Q: What does DFT-r2SCAN give for CaAu4P2 (space group P42/mnm)?
A: The DOS within ~0.4 eV of EF is 0.194 states/eV per atom.